Computed values

Mg6Ba6AsP5H6 in P31m by PBEsol+D3 (remark: doubtful: it includes the strain energy of another functional's geometry) => energy of mixing ΔE_mix (reference states: BaMgAsH and BaMgPH, both in space group P3m1) 0.401 meV atom⁻¹